When a surface O atom (bonded to 2 Hf, and to In of the adsorbate; 0.7 Å below the adsorbate-free surface's top heavy atom) beside the adsorbed product of the step O-H* + InMe3 → O-InMe2* + CH4 on hydroxylated monoclinic HfO2(-111), with 2.3 terminal OH and 2.3 bridging OH per nm² (coverage 0.76 per nm²) is calculated with r2SCAN on r2SCAN+rVV10 geometries (remark: the product may have lower forms), the ground-state QTAIM charge of O is -1.29 e and the O Bader charge (core-hole state, incl. hole charge) is -0.79 e.